Calculations on a Mg dopant on a Hf site neighboring an Y dopant on a Hf site in monoclinic HfO$_{2}$ (charge 0, spin 1/2, about C1 symmetry, nucleus: O with 3 Hf at 2.05 to 2.14 Å, 3.28 Å from the atom with the most spin) with PBEsol on HSE06 geometries yield an isotropic ¹⁷O hyperfine coupling a of -12.3 MHz, an axial ¹⁷O hyperfine coupling b (A∥ = a + 2b) of -17.3 MHz, a quadrupole coupling eQVzz/h of ¹⁷O of 1.03 MHz and a net spin on the atom (in its Voronoi cell) of 0.109 electrons.

Calculations on a C dopant on an Al site neighboring a Hf dopant on an Al site in corundum (Al$_{2}$O$_{3}$) (charge +1, spin 1/2, about C3 symmetry, nucleus: O with 4 Al at 1.84 to 2.00 Å, 3.86 Å from the atom with the most spin, mean of 3 alike) with DFT-HSE06 (remark: this charge is never the stable one) yield an isotropic ¹⁷O hyperfine coupling a of -6.31 MHz, an axial ¹⁷O hyperfine coupling b (A∥ = a + 2b) of -0.79 MHz, a quadrupole coupling eQVzz/h of ¹⁷O of 2.64 MHz, a field-gradient asymmetry η of 0.56, a net spin on the atom (in its Voronoi cell) of 0.005 electrons and a net s spin on the atom (in its PAW sphere) of 0.001 electrons.